We ran r²SCAN on N4 Na2 Pa1 Ta1 (P2/m) and found that its electron mass (along b) is 0.36 m_e, its electron mass (at 8° from a) is 1.1 m_e and its electron mass (at 8° from the normal to the ab plane) is 5.0 m_e.
When Br4 S9 V4 (P4/nmm) is calculated with r2SCAN+rVV10, the electron mass (in the ab plane) is 3.7 m_e.
We ran r²SCAN on F8 Li2 Pu1 (C2/m) and found that its electron mass (along b) is 8.4 m_e.
We ran r2SCAN+rVV10 on boron trichloride (P63/m) and found that its electron mass (in the ab plane) is 2.0 m_e and its electron mass (along c) is 5.3 m_e.
When Na2(HPO3F)2·5H2O (C2/c) is calculated with r2SCAN+rVV10, the electron mass (at 3° from c) is 0.54 m_e, the electron mass (along b) is 0.55 m_e and the electron mass (at 3° from the normal to the bc plane) is 0.58 m_e.
We ran r²SCAN on CdTiO3 (Pna21) and found that its electron mass (along c) is 1.3 m_e, its electron mass (along a) is 1.8 m_e and its electron mass (along b) is 1.8 m_e.
We ran r²SCAN on Cs2 F12 Hg3 Rb1 (C2) and found that its electron mass (along b) is 1.8 m_e, its electron mass (at 8° from the normal to the bc plane) is 15 m_e and its electron mass (at 8° from c) is 33 m_e.
We ran r2SCAN+U+rVV10 on C4H8CrO5 (C2/c) and found that its electron mass (along a) is 3.4 m_e and its electron mass (along b) is 5.1 m_e.
We ran r²SCAN on F5 Ge1 Tl1 (C2/c) and found that its electron mass (along [10−1]) is 0.62 m_e, its electron mass (along b) is 0.62 m_e and its electron mass (at 2° from [101]) is 0.69 m_e.
When Ca1 Se2 Sn1 (P4/nmm) is calculated with r2SCAN+rVV10, the electron mass (in the ab plane) is 0.097 m_e and the electron mass (along c) is 2.0 m_e.
We ran r2SCAN+rVV10 on Au2 P1 Rb1 S4 (I222) and found that its electron mass (along b) is 0.60 m_e, its electron mass (along a) is 0.61 m_e and its electron mass (along c) is 0.63 m_e.
When C7H8Cl2O4 (C2) is calculated with r2SCAN+rVV10, the electron mass (at 18° from the normal to the bc plane) is 4.4 m_e, the electron mass (along b) is 13 m_e and the electron mass (at 18° from c) is 26 m_e.
We ran r2SCAN+rVV10 on C15H17NO4 (P-1) and found that its electron mass (at 2° from a) is 2.8 m_e and its electron mass (at 2° from the normal to the ab plane) is 15 m_e.
When TiSe3 (P21/m) is calculated with r2SCAN+rVV10, the electron mass (at 2° from a) is 0.19 m_e, the electron mass (at 2° from the normal to the ab plane) is 2.2 m_e and the electron mass (along b) is 2.7 m_e.
When Mo2 O8 Pr1 Tl1 (Pbcn) is calculated with r²SCAN, the electron mass (along a) is 1.8 m_e, the electron mass (along c) is 1.9 m_e and the electron mass (along b) is 2.5 m_e.
When C6H16Cl2N2O3 (P21) is calculated with r2SCAN+rVV10, the electron mass (at 9° from c) is 15 m_e, the electron mass (along b) is 17 m_e and the electron mass (at 9° from the normal to the bc plane) is 33 m_e.
When F11 Li3 Ni5 O1 (P1) is calculated with r2SCAN+U, the electron mass (at 13° from the normal to the bc plane) is 25 m_e and the electron mass (at 15° from b) is 28 m_e.
We ran r2SCAN+U on Cs1 Mo3 O9 (C2/m) and found that its electron mass (along b) is 0.46 m_e.
When ZnGeF4 (P-1) is calculated with r2SCAN+rVV10, the electron mass (at 13° from [01−1]) is 0.50 m_e, the electron mass (at 21° from [110]) is 0.80 m_e and the electron mass (at 21° from the normal to the bc plane) is 1.2 m_e.
When P2 Sr1 (P21/c) is calculated with r²SCAN, the electron mass (along c) is 0.30 m_e, the electron mass (normal to the bc plane) is 0.93 m_e and the electron mass (along b) is 1.0 m_e.
When Ba2 Na3 Np1 Se6 (C2/m) is calculated with r2SCAN+rVV10, the electron mass (along b) is 1.7 m_e, the electron mass (at 5° from the normal to the ab plane) is 2.5 m_e and the electron mass (at 5° from a) is 14 m_e.
When Li2ThAs2 (P-3m1) is calculated with r²SCAN, the electron mass (in the ab plane) is 0.62 m_e and the electron mass (along c) is 1.0 m_e.
We ran r2SCAN+rVV10 on As1 B1 F1 H4 N1 O4 (Cc) and found that its electron mass (along b) is 0.60 m_e, its electron mass (at 9° from [10−1]) is 0.67 m_e and its electron mass (at 28° from the normal to the bc plane) is 0.69 m_e.
When Ba1 K2 O7 Pu2 (I4/mmm) is calculated with r²SCAN, the electron mass (in the ab plane) is 3.0 m_e.